{"compound": "FeB-type TiSi", "space_group": "Pnma", "system": "(010) surface, 7.3 Å film", "method": "GGA-PBE", "surface formation energy [J m⁻²]": 1.91}
{"compound": "B2PN", "space_group": "P-4m2, #115", "system": "oxygen substituting for nitrogen, substitution level 1/8", "method": "r²SCAN", "a [Å]": 2.957, "c [Å]": 4.100, "mean dopant-site bond length (CN = 4) [Å]": 2.037, "relative variation of the volume per atom [%]": 2.933}
{"compound": "D019 MgCd3", "space_group": "P63/mmc", "system": "(0001) surface, 7.5 Å film", "method": "GGA-PBEsol", "surface formation energy [J m⁻²]": 0.58}
{"compound": "CoCuAl", "space_group": "F-43m, #216", "system": "(110)-oriented surface, slab thickness = 5.9 Å", "method": "SevenNet-l3i5 (machine-learned potential)", "surface formation energy [J m⁻²]": 1.30}